Simulation summary

TaBr$_{5}$ on Si-terminated TaSi$_{2}$(10-12) with 3.9 preadsorbed N(CH$_{3}$)$_{2}$ per nm², A = 1.53 nm²; rev-vdW-DF2 (remark: it may split as it lands); net Bader charge on the adsorbate -0.33 e; work function change on adsorption 1.06 eV; highest harmonic wavenumber of the adsorbate 263 cm-1
MoCl$_{5}$ on bare TiN(111) (Ti termination), molecularly adsorbed at 1.08 per nm²; r²SCAN+rVV10 (remark: may include a change of the slab's magnetic state; the slab's magnetism is unchecked; the slab's magnetism is probably much exaggerated; at best metastable, as a reacted form is lower in r2SCAN+rVV10); net Bader charge on the adsorbate -3.05 e; work function change on adsorption 0.73 eV; magnitude of the adsorbate's Hirshfeld spin moment 0.36 μB
MoHCp(CO)3 adsorbed on Mo(110) precovered with 11.4 H per nm², A = 1.75 nm²; rev-vdW-DF2 (remark: it may split as it lands); net Bader charge on the adsorbate -2.86 e; work function change on adsorption -0.55 eV; highest harmonic wavenumber of the adsorbate 3163 cm-1
Si$_{2}$H$_{6}$ on Si-terminated Mo$_{3}$Si(110) with 14.8 F atoms per nm² preadsorbed, A = 1.35 nm²; rev-vdW-DF2 (remark: the surface itself rearranges; the layer rearranges into a lower form than its reference; it may split as it lands; may include a further rebuilding of the surface); net Bader charge on the adsorbate 0.04 e; work function change on adsorption -0.04 eV; highest harmonic wavenumber of the adsorbate 2167 cm-1
Ni(CH2CHCH2)Cp adsorbed on Ni-terminated δ-Ni2Si(100) (axes b < a < c) precovered with 13.4 Si per nm², 1.05 nm² cell; rev-vdW-DF2; net Bader charge on the adsorbate -0.65 e; work function change on adsorption -0.91 eV; highest harmonic wavenumber of the adsorbate 3152 cm-1
RhCl3(ads) on (Al,Rh)-terminated RhAl(110) with CH3(ads) already present at 7.9 nm⁻², surface cell area 1.01 nm²; rev-vdW-DF2 (remark: an adsorbed state may be short-lived); net Bader charge on the adsorbate -1.70 e; work function change on adsorption 0.67 eV; highest harmonic wavenumber of the adsorbate 343 cm-1
CH$_{2}$CHCHC surface species on a Ni$_{2}$Al$_{3}$(10-11) slab with aluminum termination; rev-vdW-DF2; net Bader charge on the adsorbate -2.95 e; work function change on adsorption (one adsorbate per 1.21 nm²) 0.12 eV; highest harmonic wavenumber of the adsorbate 3027 cm-1
CH$_{2}$ adsorbed on Ru(0001) precovered with hexafluoroacetylacetonate at 1.3 per nm², 1.59 nm² cell, hfac: hexafluoroacetylacetonate; rev-vdW-DF2; net Bader charge on the adsorbate -0.43 e; work function change on adsorption -0.11 eV; highest harmonic wavenumber of the adsorbate 2945 cm-1
IrCl3 adsorbed on Ir(111) already carrying 7.8 CH3 adsorbates per square nanometre, 1.03 nm² surface supercell; rev-vdW-DF2; net Bader charge on the adsorbate -0.63 e; work function change on adsorption 0.56 eV; highest harmonic wavenumber of the adsorbate 349 cm-1
SiH$_{2}$Cl$_{2}$/CoSi$_{2}$(111) (Si-terminated) with 3.4 EtCp/nm² preadsorbed, A = 1.49 nm²; rev-vdW-DF2 (remark: the layer has a lower arrangement that the search missed); net Bader charge on the adsorbate -0.01 e; work function change on adsorption 0.30 eV; highest harmonic wavenumber of the adsorbate 2246 cm-1
atomic Si adsorbed on Si-terminated tetragonal WSi2(112) precovered with 12.9 O per nm², A = 1.24 nm²; rev-vdW-DF2 (remark: the surface itself rearranges; the layer rearranges into a higher form than its reference, and a lower one may exist; may include a further rebuilding of the surface); net Bader charge on the adsorbate 0.16 e; work function change on adsorption 0.02 eV; highest harmonic wavenumber of the adsorbate 344 cm-1
CH3 adsorbed on Al-terminated RuAl(100) precovered with 2.5 (EtCp) per nm², 1.61 nm² cell; rev-vdW-DF2 (remark: the layer rearranges into a higher form than its reference, and a lower one may exist; the search may have missed a lower arrangement of the layer); net Bader charge on the adsorbate -0.78 e; work function change on adsorption 0.15 eV; highest harmonic wavenumber of the adsorbate 2999 cm-1
Co(CH$_{2}$CHCH$_{2}$)(CO)$_{3}$ adsorbed on (100)-oriented, Co/Si-terminated CoSi after predeposition of 20.5 Co atoms per nm², A = 1.56 nm²; rev-vdW-DF2 (remark: an adsorbed state may be short-lived; it may split as it lands); net Bader charge on the adsorbate -1.66 e; work function change on adsorption 0.04 eV; highest harmonic wavenumber of the adsorbate 3096 cm-1
TaBr adsorbed on Al-terminated Al3Ta(110) precovered with 17.9 Ta per nm², 1.4 nm² cell; rev-vdW-DF2; net Bader charge on the adsorbate -0.72 e; work function change on adsorption 0.01 eV; highest harmonic wavenumber of the adsorbate 135 cm-1
Cl$_{2}$ on a-HfO$_{2}$ with 6.7 F per nm², molecularly adsorbed at 0.84 per nm²; r²SCAN+rVV10 (remark: one small patch, and a learned potential made the glass; the surface is metastable, as it has a lower form); net Bader charge on the adsorbate -0.04 e; vacuum level shift on adsorption -0.11 eV